Computed values

amorphous InGaZnO₄ quenched at 3 K/ps, In atom (bonded to 5 O; 3.41 Å from the defect) at an O vacancy (charge +2; the missing O was bonded to 1 In and 2 Ga; nearest metals Ga at 2.4 Å, Zn at 2.7 Å, Ga at 2.7 Å, In at 2.8 Å and Zn at 2.8 Å) by r²SCAN (remark: such values missed their lab check, which had only other elements; a learned potential made the glass) => quadrupole coupling C_Q of ¹¹⁵In 108 MHz, field-gradient asymmetry η 0.35